First-principles data

hexagonal Pt5Si in P-62m was studied in HSE06, where its D(E) averaged from about 0.2 eV below to about 0.2 eV above EF equals 0.540 states/eV per atom.
Within PBEsol, tetragonal In4Ti5 in I4/mmm (under +2.25% shear between [100] and [001]) is found to have a D(E) averaged from about 0.2 eV below to about 0.2 eV above EF of 0.843 states/eV per atom, an E_strain of 2.145 meV/atom and a shearing stress of 1.629 GPa.
SbPSe in P4/nmm was studied in LDA, where its D(E) averaged from about 0.2 eV below to about 0.2 eV above EF equals 0.449 states/eV per atom.
Within N12-SX, Ge3S2Te4 in P3m1 (at 2 GPa) is found to have a D(E) averaged from about 0.2 eV below to about 0.2 eV above EF of 0.469 states/eV per atom.
trigonal Nb3HfC2P2 in P3m1 (keeping the TiNb3C2P2 lattice) was studied in r2SCAN, where its D(E) averaged from about 0.2 eV below to about 0.2 eV above EF equals 0.233 states/eV per atom.
cubic Ru3Ti5 in Im-3m was studied in mBEEF, where its D(E) averaged from about 0.2 eV below to about 0.2 eV above EF equals 0.491 states/eV per atom, its spin polarisation of the electronic states near the Fermi level equals 18.43 % and its largest atomic spin magnetic moment equals 1.323 Bohr magnetons.
tetragonal AuCoTi4 in P4/mmm was studied in r2SCAN, where its D(E) averaged from about 0.2 eV below to about 0.2 eV above EF equals 0.550 states/eV per atom, its spin polarisation of the electronic states near the Fermi level equals 7.39 % and its largest atomic spin magnetic moment equals 1.182 Bohr magnetons.
Within BEEF-vdW, orthorhombic Ta2TiGe6 in C222 ([001] axis strained uniaxially by +2.4%) is found to have a D(E) averaged from about 0.2 eV below to about 0.2 eV above EF of 0.300 states/eV per atom and a uniaxial stress (tension positive) of 7.430 GPa.
Within SCAN, trigonal In2CuNi2 in P-3m1 (+3% (0001) biaxial strain) is found to have a D(E) averaged from about 0.2 eV below to about 0.2 eV above EF of 0.580 states/eV per atom.
tetragonal Pb2NiGd in P4/nmm (keeping the GdNiSb2 lattice) was studied in r2SCAN, where its D(E) averaged from about 0.2 eV below to about 0.2 eV above EF equals 0.617 states/eV per atom, its spin polarisation of the electronic states near the Fermi level equals -23.19 % and its largest atomic spin magnetic moment equals 6.833 Bohr magnetons.
Within HISS, cubic SnTi3 in Pm-3m (under +2.25% shear between [110] and [001]) is found to have a D(E) averaged from about 0.2 eV below to about 0.2 eV above EF of 0.790 states/eV per atom, an E_strain of 2.658 meV/atom and a shearing stress of 2.348 GPa.
Within HSE06, tetragonal SnNiCa in P4/nmm is found to have a D(E) averaged from about 0.2 eV below to about 0.2 eV above EF of 0.508 states/eV per atom.
Nb3Te2 in I4/mmm (-1.5% uniaxial strain along [110]) was studied in LDA, where its D(E) averaged from about 0.2 eV below to about 0.2 eV above EF equals 0.478 states/eV per atom.
Ta5W4Mo in P4/mmm (-1.5% uniaxial strain along [110]) was studied in PBEsol, where its D(E) averaged from about 0.2 eV below to about 0.2 eV above EF equals 0.652 states/eV per atom, its E_strain equals 2.600 meV/atom and its uniaxial stress (tension positive) equals -3.684 GPa.
Within HSE06, tetragonal Ga2In in I4/mmm (remark: doubtful: it relaxed to a cell whose proportions differ from the given one's by over 8%) is found to have a D(E) averaged from about 0.2 eV below to about 0.2 eV above EF of 0.388 states/eV per atom, an average band velocity magnitude at EF of 14.12 10⁵ m/s, a single-crystal elastic constant C11 of 33.62 GPa, a single-crystal elastic constant C12 of 58.66 GPa, a single-crystal elastic constant C13 of 49.64 GPa and a single-crystal elastic constant C33 of 51.63 GPa.
rhombohedral CuRhMg2O6 in R3 was studied in PBEsol (remark: doubtful: the average over energy may be far from the value at the Fermi level itself, and can even change the other way), where its D(E) averaged from about 0.2 eV below to about 0.2 eV above EF equals 0.658 states/eV per atom.